Simulation summary

1. Pd12Sn3Ge [#123]: r2SCAN formation enthalpy -0.46 eV per atom
2. LaNi2Pt [#166]: r2SCAN occupation n_5d per Pt atom 8.9, band center ε_5d − E_F of occupied Pt states -3.58 eV